Simulation summary

[HSE06 on r2SCAN geometries] amorphous Ga2O3, Ga atom (neighbours O at 1.89, 1.90, 1.93, 1.96 and 1.99 Å; nearest metal Ga at 2.94 Å; 4.72 Å from the defect) at an O vacancy (charge +1; the missing O was bonded to 3 Ga; nearest metals Ga at 1.7 Å, Ga at 1.9 Å, Ga at 2.5 Å, Ga at 3.0 Å and Ga at 3.5 Å) (remark: a learned potential made the glass; this form is never the stable one in HSE06): net s spin on the atom (in its PAW sphere) = 0.003 electrons, net p spin on the atom (in its PAW sphere) = 0.003 electrons, net d spin on the atom (in its PAW sphere) = 0.002 electrons
[ωB97M(2)//PBE0-D3(BJ)] gas-phase reaction NiCl2(PH3) → NiCl2 + PH3 (remark: this method missed its lab check; a ground state's spin is unsure): bond dissociation enthalpy at 298 K = 86.3 kJ/mol
[rev-vdW-DF2] SiH2SiH2 adsorbed on the Si-terminated C54 TiSi2(111) surface: shortest bond from adsorbate Si to surface Si = 2.47 Å, shortest bond from adsorbate Si to surface Ti = 2.71 Å, longest Si-H bond length within the adsorbate = 1.51 Å, Si-Si bond length within the adsorbate = 2.39 Å
[PBEsol + Boltzmann transport with a constant relaxation time] Y2CH2 (space group #164), r2SCAN-relaxed structure (remark: the same calculation in r2SCAN missed its lab check on Hall coefficients for a constant mean free path; the mean Hall coefficient's sign depends on the scattering that is assumed): ordinary weak-field Hall coefficient at 295 K (negative if electron-like) (field along a) = 16.0 ×10⁻¹⁰ m³/C, ordinary weak-field Hall coefficient at 295 K (negative if electron-like) (field along c) = 24.8 ×10⁻¹⁰ m³/C, ordinary weak-field Hall coefficient at 295 K (negative if electron-like) (averaged over directions) = 18.9 ×10⁻¹⁰ m³/C
[DD-PBE0 on HSE06 geometries] wurtzite GaN (space group P63mc), P on N's site next to interstitial H, charge 0, spin 1/2, about Cs symmetry, nucleus: Ga with 4 N at 1.95 to 1.97 Å and 1 H at 2.22 Å, 2.22 Å from the atom with the most spin, mean of 2 alike (remark: this charge is never the stable one; the isotropic part lacks core polarization): isotropic ⁶⁹Ga hyperfine coupling a = -39.8 MHz, axial ⁶⁹Ga hyperfine coupling b (A∥ = a + 2b) = 5.36 MHz
[CCSD(T)//ωB97X-D3(BJ)] the gas-phase dissociative ionization e⁻ + imidazole → C3H3N2⁺ (SMILES C1=CN=C[N]1) + H + 2 e⁻: thermochemical threshold energy at 0 K = 13.67 eV
[PBE0-D3(BJ)//ωB97X-D3(BJ)] the gas-phase dissociative ionization e⁻ + Si(NH2)(OMe) → Si(OMe)⁺ + NH2 + 2 e⁻ (remark: not checked against measurements): thermochemical threshold energy at 0 K = 10.67 eV
[LAK on r2SCAN geometries] amorphous In-Ga oxide (In:Ga = 1:2), In atom (neighbours O at 2.06, 2.10, 2.18, 2.23, 2.32 and 2.33 Å; nearest metal Ga at 2.98 Å; 5.95 Å from the defect) at an O vacancy (charge +1; the missing O was bonded to 4 Ga; nearest metals Ga at 1.9 Å, Ga at 2.3 Å, Ga at 2.3 Å, Ga at 2.4 Å and Ga at 3.2 Å) (remark: a learned potential made the glass; this form is never the stable one in HSE06): net s spin on the atom (in its PAW sphere) = 0.001 electrons, net p spin on the atom (in its PAW sphere) = 0.002 electrons, net d spin on the atom (in its PAW sphere) = 0.001 electrons
[ωB97M-V/C-PCM//B3LYP-D4] aqueous-phase water attack that cleaves the Si-C bond of a low-k carbon-doped oxide model (the Si(OH)F2-CH3 cluster), 3 additional explicit water molecules, pure water, associative pathway, not the lowest one found (remark: this method missed its lab check): Gibbs energy barrier at 25 °C (largest rise from the reactants or any minimum reached first) = 173.1 kJ/mol
[r2SCAN+rVV10 with spin–orbit coupling] free-standing monolayer 2H-WSe2 (remark: such values missed their lab check): valence band maximum relative to the vacuum level = -5.09 eV
[r2SCAN] P42/nmc tetragonal ZrO2 containing 6.25% silicon on the metal sites, lattice-matched to the polar phase's (111) plane under -2% biaxial strain, own minimum-energy orientation, cation disorder from a single Zr30Si2O64 SQS (remark: not checked against measurements): computed band gap (counting any defect levels) = 4.6 eV
[ωB97M-V//ωB97X-D3(BJ)] gaseous MoCl5, name: molybdenum pentachloride: change in the cation's energy on relaxing from the neutral's geometry = -0.11 eV, change in the anion's energy on relaxing from the neutral's geometry = -0.38 eV
[LAK] SnMo6S8 (space group R-3), r2SCAN structure: ballistic conductance per area (across the (0001) plane) = 0.261 ×10¹⁵ S/m², ballistic conductance per area (across the (10-10) plane) = 0.209 ×10¹⁵ S/m², ballistic conductance per area (across the (11-20) plane) = 0.206 ×10¹⁵ S/m², ballistic conductance per area (across the (10-11) plane) = 0.234 ×10¹⁵ S/m²
[transition-state theory on r2SCAN+rVV10] SiO2 (amorphous, low density), one Kr atom, at one cell's limiting aperture, a ring window of 9 Si and 9 O atoms, centered 2.58 Å from the closest atom of the undeformed glass, nearest contact Kr–O 2.88 Å (remark: not checked against measurements; the glass is a bond-switching model; may hold only below about 10^5 Pa; uncertain by an order of magnitude or more; a real film may be far more permeable): log10 of the permeability in mol/(m s Pa) (that cell's, dilute gas, 25 °C) = -17.3
[r2SCAN-D4//PBE0-D3(BJ)] the gas-phase reaction BMe2(OtBu) → BMe2(OH) + Me2C=CH2 (remark: not checked against measurements): reaction enthalpy at 298 K = 50.9 kJ/mol
[RPBE-D3//r2SCAN+rVV10] SiCl4 on Ge(100)-(2×1) where every dimer carries one OH on one atom and one H on the other, the OH always on the same side of the row, coverage 0.78 per nm², reacted: split into SiOHCl3 (with OH from the surface, unbound) and Cl (on Ge), 1 Si-Cl bond opened (remark: not checked against measurements; other products may be lower): reactive adsorption energy from the gas (negative if exothermic) = -1.40 eV